Computed values

compound	case	functional	remark	result
the gas-phase protolysis Pt(CH3)2(CO)2 + HCOOH → Pt(HCOO)(CH3)(CO)2 + CH4	-	transition-state theory with Eckart tunneling on ωB97M-V//ωB97X-D3(BJ)	this method missed its lab check on rates	log10 k at 100 °C (high-pressure limit, k in cm³ molecule⁻¹ s⁻¹) -30.3; log10 k at 200 °C (high-pressure limit, k in cm³ molecule⁻¹ s⁻¹) -27.0; log10 k at 300 °C (high-pressure limit, k in cm³ molecule⁻¹ s⁻¹) -24.8; log10 k at 400 °C (high-pressure limit, k in cm³ molecule⁻¹ s⁻¹) -23.3
gas-phase reaction Ru(C2H5)Cp(CO)2 + SiH(OSiH3)3 → RuH(C2H5)(CO)2 + Si(OSiH3)3(cyclo[CHCHCHCHCH])	second reactant: a molecular model of a hydride; surface modeled: silica	transition-state theory with Eckart tunneling on PW6B95-D3(BJ)//ωB97X-D3(BJ)	not checked against measurements	log10 k at 100 °C (high-pressure limit, k in cm³ molecule⁻¹ s⁻¹) -42.4; log10 k at 200 °C (high-pressure limit, k in cm³ molecule⁻¹ s⁻¹) -37.0; log10 k at 300 °C (high-pressure limit, k in cm³ molecule⁻¹ s⁻¹) -33.5; log10 k at 400 °C (high-pressure limit, k in cm³ molecule⁻¹ s⁻¹) -30.9
gas-phase reaction MoCp2 + Si(OH)2(OSiH3)2 → MoH(OSi(OH)(OSiH3)2)Cp2	second reactant: a molecular model of a geminal silanol; surface modeled: silica	transition-state theory with Eckart tunneling on PBE0-D3(BJ)//ωB97X-D3(BJ)	not checked against measurements; needs a change of spin, so may be far slower; another path, which needs no crossing of spins, may set the rate	log10 of the high-pressure-limit rate constant (cm³ molecule⁻¹ s⁻¹) for the singlet pathway at 100 °C -20.2; log10 of the high-pressure-limit rate constant (cm³ molecule⁻¹ s⁻¹) for the singlet pathway at 200 °C -19.7; log10 of the high-pressure-limit rate constant (cm³ molecule⁻¹ s⁻¹) for the singlet pathway at 300 °C -19.3; log10 of the high-pressure-limit rate constant (cm³ molecule⁻¹ s⁻¹) for the singlet pathway at 400 °C -19.0
gas-phase reaction between RhCl3 and GeH2 yielding the insertion product Rh(GeH2Cl)Cl2	-	transition-state theory with Eckart tunneling on r²SCAN-D4//ωB97X-D3(BJ)	the same calculation in ωB97M-V missed its lab check on rates; in ωB97M-V at 300 °C it's limited by collisions, so only an upper bound; a ground state's spin is unsure; needs a change of spin, so may be far slower; overstated, as the saddle lies below the reactants; may be far slower at low pressure	log10 of the high-pressure-limit rate constant (cm³ molecule⁻¹ s⁻¹) for the singlet pathway at 100 °C -9.5; log10 of the high-pressure-limit rate constant (cm³ molecule⁻¹ s⁻¹) for the singlet pathway at 200 °C -9.5; log10 of the high-pressure-limit rate constant (cm³ molecule⁻¹ s⁻¹) for the singlet pathway at 300 °C -9.4; log10 of the high-pressure-limit rate constant (cm³ molecule⁻¹ s⁻¹) for the singlet pathway at 400 °C -9.4